cubic ZrRaS3 [Pm-3m] was studied in r2SCAN+rVV10, where its lowest optical phonon frequency equals 62 cm^-1 and its highest Γ-point phonon frequency including LO–TO splitting equals 420 cm^-1.
rhombohedral Ni2H [R-3m] was studied in r²SCAN, where its lowest optical phonon frequency equals 52 cm^-1, its frequency of the highest optical mode at q = 0 neglecting LO–TO splitting equals 1419 cm^-1 and its vibrational frequency of hydrogen moving in phase with its own copies equals 1207 cm^-1.
NbO2(ClO2) [C2] was studied in r2SCAN+rVV10, where its lowest optical phonon frequency equals 42 cm^-1, its highest Γ-point phonon frequency including LO–TO splitting equals 886 cm^-1, its total bandwidth of hyperbolic dispersion equals 694 cm^-1 and its lowest polar phonon frequency equals 42 cm^-1.
SnF2 [Fm-3m] was studied in r²SCAN, where its lowest optical phonon frequency equals -85 cm^-1.
Within r²SCAN, cubic Ba4Si23 [Pm-3n] is found to have a lowest optical phonon frequency of 59 cm^-1, a frequency of the highest optical mode at q = 0 neglecting LO–TO splitting of 450 cm^-1 and a vibrational frequency of barium moving in phase with its own copies of 81 cm^-1.
Within r2SCAN+rVV10, orthorhombic TlPbCl3 (thallium lead trichloride) [Cmcm] is found to have a lowest optical phonon frequency of 23 cm^-1 and a maximum vibrational wavenumber of 233 cm^-1.
Within r2SCAN+rVV10, tetragonal Mg4KAs3 [P4/mmm] is found to have a lowest optical phonon frequency of 47 cm^-1, a highest Γ-point phonon frequency including LO–TO splitting of 333 cm^-1 and a vibrational frequency of potassium moving in phase with its own copies of 74 cm^-1.
PbBr2 [P-62m] was studied in r2SCAN+rVV10, where its lowest optical phonon frequency equals -35 cm^-1 and its maximum vibrational wavenumber equals 159 cm^-1.
orthorhombic GaTeCl [Pnnm] was studied in r2SCAN+D4, where its lowest optical phonon frequency equals 21 cm^-1, its highest Γ-point phonon frequency including LO–TO splitting equals 382 cm^-1, its total bandwidth of hyperbolic dispersion equals 95 cm^-1 and its lowest polar phonon frequency equals 82 cm^-1.
CaPbTe2 [P4/mmm] was studied in r2SCAN+rVV10, where its lowest optical phonon frequency equals 35 cm^-1 and its highest Γ-point phonon frequency including LO–TO splitting equals 176 cm^-1.
Within r2SCAN+rVV10, monoclinic BeNaBr3 [C2/c] is found to have a lowest optical phonon frequency of 36 cm^-1, a highest Γ-point phonon frequency including LO–TO splitting of 576 cm^-1, a total bandwidth of hyperbolic dispersion of 225 cm^-1 and a lowest polar phonon frequency of 42 cm^-1.
Within r2SCAN+rVV10, orthorhombic Cu2CsI3 [Cmcm] is found to have a lowest optical phonon frequency of -34 cm^-1 and a highest Γ-point phonon frequency including LO–TO splitting of 157 cm^-1.
Within r2SCAN+rVV10, monoclinic Ta2O11C4 [C2/m] is found to have a lowest optical phonon frequency of 70 cm^-1, a highest Γ-point phonon frequency including LO–TO splitting of 1795 cm^-1, a total bandwidth of hyperbolic dispersion of 733 cm^-1 and a lowest polar phonon frequency of 118 cm^-1.
Within r2SCAN+rVV10, 4H-lead iodide is found to have a lowest optical phonon frequency of 15 cm^-1 and a maximum vibrational wavenumber of 127 cm^-1.
Within r2SCAN+rVV10, orthorhombic GeBrCl [Pnma] is found to have a lowest optical phonon frequency of -19 cm^-1 and a highest Γ-point phonon frequency including LO–TO splitting of 266 cm^-1.
Within r²SCAN, tetragonal In4Au3La [P4/mmm] is found to have a lowest optical phonon frequency of 31 cm^-1, a frequency of the highest optical mode at q = 0 neglecting LO–TO splitting of 157 cm^-1 and a vibrational frequency of lanthanum moving in phase with its own copies of 64 cm^-1.
hexagonal HgO [P3121] was studied in r2SCAN+rVV10, where its lowest optical phonon frequency equals 41 cm^-1, its highest Γ-point phonon frequency including LO–TO splitting equals 641 cm^-1 and its total bandwidth of hyperbolic dispersion equals 157 cm^-1.
tetragonal BaSe3 (barium triselenide) [P-42_1m] was studied in r2SCAN+rVV10, where its lowest optical phonon frequency equals 63 cm^-1, its highest Γ-point phonon frequency including LO–TO splitting equals 255 cm^-1 and its vibrational frequency of barium moving in phase with its own copies equals 81 cm^-1.
Cs2TlBiCl6 [R-3] was studied in r2SCAN+rVV10, where its lowest optical phonon frequency equals 26 cm^-1 and its maximum vibrational wavenumber equals 264 cm^-1.
β-niobium monohydride was studied in r²SCAN, where its lowest optical phonon frequency equals 147 cm^-1, its frequency of the highest optical mode at q = 0 neglecting LO–TO splitting equals 1488 cm^-1 and its partial-Hessian vibrational wavenumber of H (other atoms frozen) equals 1309 cm^-1.
tetragonal Cs2NaLaBr6 (cesium sodium lanthanum bromide) [I4/m] was studied in r2SCAN+rVV10, where its lowest optical phonon frequency equals 20 cm^-1 and its maximum vibrational wavenumber equals 212 cm^-1.
Within r2SCAN+rVV10, PdPtP4 [P21/c] is found to have a lowest optical phonon frequency of 129 cm^-1 and a highest Γ-point phonon frequency including LO–TO splitting of 504 cm^-1.
Within r2SCAN+rVV10, Pb3Sb2Te6 [P2/m] is found to have a lowest optical phonon frequency of 31 cm^-1 and a highest Γ-point phonon frequency including LO–TO splitting of 147 cm^-1.
Y2AsO4(N3) [P-1] was studied in r2SCAN+rVV10, where its lowest optical phonon frequency equals 53 cm^-1, its highest Γ-point phonon frequency including LO–TO splitting equals 2279 cm^-1, its total bandwidth of hyperbolic dispersion equals 572 cm^-1 and its lowest polar phonon frequency equals 80 cm^-1.
Within r2SCAN+rVV10, orthorhombic Ni3Rb2Se4 [Fmmm] is found to have a lowest optical phonon frequency of 66 cm^-1 and a highest Γ-point phonon frequency including LO–TO splitting of 306 cm^-1.
Pb2BiBrCl6 [Immm] was studied in r2SCAN+rVV10, where its lowest optical phonon frequency equals -30 cm^-1 and its maximum vibrational wavenumber equals 249 cm^-1.
Within r2SCAN+rVV10, Cs2ZrSnTe4 [C2/c] is found to have a lowest optical phonon frequency of 19 cm^-1 and a highest Γ-point phonon frequency including LO–TO splitting of 205 cm^-1.
rhombohedral TlRbSb2Te4 [R-3m] was studied in r2SCAN+rVV10, where its lowest optical phonon frequency equals 18 cm^-1 and its highest Γ-point phonon frequency including LO–TO splitting equals 166 cm^-1.
Within r2SCAN+rVV10, monoclinic ZrS3C2N2 [C2/m] is found to have a lowest optical phonon frequency of 40 cm^-1, a highest Γ-point phonon frequency including LO–TO splitting of 2192 cm^-1, a total bandwidth of hyperbolic dispersion of 367 cm^-1 and a lowest polar phonon frequency of 51 cm^-1.
monoclinic NbKB2O6 [Cm] was studied in r2SCAN+rVV10, where its lowest optical phonon frequency equals 40 cm^-1, its highest Γ-point phonon frequency including LO–TO splitting equals 1509 cm^-1 and its total bandwidth of hyperbolic dispersion equals 796 cm^-1.
Within r2SCAN+rVV10, BaAg2Se2 [I41/amd] is found to have a lowest optical phonon frequency of 12 cm^-1, a highest Γ-point phonon frequency including LO–TO splitting of 254 cm^-1 and a vibrational frequency of barium moving in phase with its own copies of 91 cm^-1.
trigonal RhSrIO6 [P312] was studied in r2SCAN+rVV10, where its lowest optical phonon frequency equals 134 cm^-1, its highest Γ-point phonon frequency including LO–TO splitting equals 702 cm^-1 and its total bandwidth of hyperbolic dispersion equals 225 cm^-1.